Calculated properties

decomposition of adsorbed Co(CO)(NO) to adsorbed Co(NO) and CO over Co/Si-terminated CoSi(100) with 15.4 preadsorbed silicon atoms per square nanometer, 1.17 nm² cell / rev-vdW-DF2 (remark: this method missed its lab check on clean surfaces' barriers; the surface itself rearranges; the layer rearranges into a higher form than its reference, and a lower one may exist) / activation barrier relative to the adsorbed reactant 1.27 eV
breakdown of CH<sub>3</sub>N(CH)CH already adsorbed on Al/Rh-terminated RhAl(110) into CH<sub>3</sub>NCH* and CH* / r2SCAN+rVV10//rev-vdW-DF2 (remark: the same calculation in rev-vdW-DF2 missed its lab check) / activation barrier relative to the adsorbed reactant 0.98 eV
CH<sub>3</sub>F* → CH<sub>3</sub>* + F* on Ru/Si-terminated RuSi(110) with the CsCl structure / optB88-vdW//rev-vdW-DF2 (remark: the same calculation in rev-vdW-DF2 missed its lab check) / activation barrier relative to the adsorbed reactant 0.93 eV / TS energy vs. gas-phase reactant 0.67 eV
the reaction HCOO* → CO2* + H* on W(110) / rev-vdW-DF2 (remark: this method missed its lab check) / activation barrier relative to the adsorbed reactant 0.64 eV
surface reaction CFO_ads → CF_ads + O_ads on single-crystal Ru(0001) / r2SCAN+rVV10//rev-vdW-DF2 (remark: the same calculation in rev-vdW-DF2 missed its lab check) / activation barrier relative to the adsorbed reactant 1.23 eV
reaction [CH3][N]1[SiH]2[N]([CH3])[C]12[CH3]* → cyclo[C(CH3)(NCH3)N(CH3)SiH]* on Ir(111) / rev-vdW-DF2 (remark: this method missed its lab check; a pose with a barely broken bond is lower; it probably has a faster way to split; further bonds break past the saddle; the top lies below the separated reactants or products) / activation barrier relative to the adsorbed reactant 0.36 eV
dissociation of cyclo[CH<sub>2</sub>CH<sub>2</sub>CH<sub>2</sub>CHCHCH]* into chd* and H* on the Rh(211) surface, chd: 1,3-cyclohexadiene / RPBE//rev-vdW-DF2 / activation barrier relative to the adsorbed reactant 0.46 eV
dissociation of adsorbed CHNH<sub>2</sub> into adsorbed CNH<sub>2</sub> and H on the N/Ti-terminated TiN(100) surface / r2SCAN+rVV10//rev-vdW-DF2 (remark: the same calculation in rev-vdW-DF2 missed its lab check) / activation barrier relative to the adsorbed reactant 1.35 eV
surface reaction CH<sub>2</sub>CN_ads → CHCN_ads + H_ads on single-crystal Co(0001) / RPBE//rev-vdW-DF2 / activation barrier relative to the adsorbed reactant 0.96 eV
reaction tmm* → CH2C(CH)CH2* + H* on Mo(111), tmm: trimethylenemethane / r2SCAN+rVV10//rev-vdW-DF2 (remark: the same calculation in rev-vdW-DF2 missed its lab check) / activation barrier relative to the adsorbed reactant 0.93 eV
δ-Ni<sub>2</sub>Si(100) (axes b < a < c), Ni-terminated: cyclo[CH(SiH<sub>3</sub>)CHCHCHCH]* → cyclo[CH(SiH<sub>2</sub>)CHCHCHCH]* + H* / r2SCAN+rVV10//rev-vdW-DF2 (remark: the same calculation in rev-vdW-DF2 missed its lab check; it probably has a faster way to split) / activation barrier relative to the adsorbed reactant 0.01 eV / TS energy vs. gas-phase reactant -3.47 eV
elementary step *SiCl<sub>3</sub>OCH(CH<sub>2</sub>N(CH<sub>3</sub>)<sub>2</sub>)(CH<sub>3</sub>) → *SiCl<sub>2</sub>OCH(CH<sub>2</sub>N(CH<sub>3</sub>)<sub>2</sub>)(CH<sub>3</sub>) + *Cl over NiSi<sub>2</sub>(111) (Si-terminated) / rev-vdW-DF2 (remark: this method missed its lab check) / activation barrier relative to the adsorbed reactant 0.55 eV / TS energy vs. gas-phase reactant -0.60 eV
dissociation of adsorbed SiCl<sub>2</sub>I<sub>2</sub> into adsorbed SiClI<sub>2</sub> and Cl on Si/Ti-terminated C54 TiSi<sub>2</sub>(131) (a < b < c setting) / rev-vdW-DF2 (remark: this method missed its lab check; an adsorbate has partly split; it probably has a faster way to split) / activation barrier relative to the adsorbed reactant 0.01 eV
the reaction CH3C(CH2)NC(CH2)N* → CH3CCH2* + CH2C(N)N* on Ni/Si-terminated NiSi(111) / r2SCAN+rVV10//rev-vdW-DF2 (remark: the same calculation in rev-vdW-DF2 missed its lab check) / activation barrier relative to the adsorbed reactant 1.27 eV
the reaction CH3NH2* → CH2NH2* + H* on Si-terminated TaSi2(10-12) / r2SCAN+rVV10//rev-vdW-DF2 (remark: the same calculation in rev-vdW-DF2 missed its lab check) / activation barrier relative to the adsorbed reactant 1.38 eV / TS energy vs. gas-phase reactant 0.25 eV
CNH<sub>2</sub>(ads) → NH<sub>2</sub>(ads) + C(ads) on Al-terminated Al<sub>3</sub>Ti(110) / r2SCAN+rVV10//rev-vdW-DF2 (remark: the same calculation in rev-vdW-DF2 missed its lab check) / activation barrier relative to the adsorbed reactant 0.99 eV
splitting of Nb(CH<sub>3</sub>)<sub>2</sub>Cl* into Nb(CH<sub>3</sub>)Cl* and CH<sub>3</sub>* on the NbSi<sub>2</sub>(10-12) surface with silicon as the outermost layer / rev-vdW-DF2 (remark: this method missed its lab check; the surface itself rearranges) / activation barrier relative to the adsorbed reactant 0.42 eV
Al(Me-amd)(CH<sub>3</sub>)* → Al(CH<sub>3</sub>)* + Me-amd* on Al/Ir-terminated IrAl(110), Me-amd: N,N'-dimethylacetamidinate / rev-vdW-DF2 (remark: this method missed its lab check; the saddle has no imaginary mode on a rigid slab) / activation barrier relative to the adsorbed reactant 0.22 eV
the reaction Si2Cl6* → SiCl2SiCl3* + Cl* on Si-terminated tetragonal MoSi2(112) / rev-vdW-DF2 (remark: this method missed its lab check; the saddle is mainly another motion than the bond's breaking) / activation barrier relative to the adsorbed reactant 0.31 eV / TS energy vs. gas-phase reactant -0.27 eV
CH<sub>3</sub>C(ads) → CH<sub>3</sub>(ads) + C(ads) on mixed-terminated (Al/Sc) Al<sub>3</sub>Sc(111) / optB88-vdW//rev-vdW-DF2 (remark: the same calculation in rev-vdW-DF2 missed its lab check) / activation barrier relative to the adsorbed reactant 1.68 eV
the reaction OH* → H* + O* on Si-terminated Mo5Si3(110) / optB88-vdW//rev-vdW-DF2 (remark: the same calculation in rev-vdW-DF2 missed its lab check) / activation barrier relative to the adsorbed reactant 0.98 eV
HCN(a) → CN(a) + H(a) on the Si-terminated (112) face of the tetragonal polymorph of WSi<sub>2</sub> / r2SCAN+rVV10//rev-vdW-DF2 (remark: the same calculation in rev-vdW-DF2 missed its lab check; the surface itself rearranges) / activation barrier relative to the adsorbed reactant 1.39 eV
surface reaction CHCHCHCHCH_ads → CHCHCHCCH_ads + H_ads on single-crystal Cu(111) / rev-vdW-DF2 (remark: this method missed its lab check; the barrier may be too low, as DFT didn't follow the whole path) / activation barrier relative to the adsorbed reactant 1.34 eV
reaction Pt(CH3)3(Cp)* → Pt(CH3)3* + (Cp)* on Si-terminated PtSi(011) (axes b < a < c) / optB88-vdW//rev-vdW-DF2 (remark: the same calculation in rev-vdW-DF2 missed its lab check; the path may rise further; only an estimate, as no saddle converged) / activation barrier relative to the adsorbed reactant 0.68 eV / TS energy vs. gas-phase reactant -0.23 eV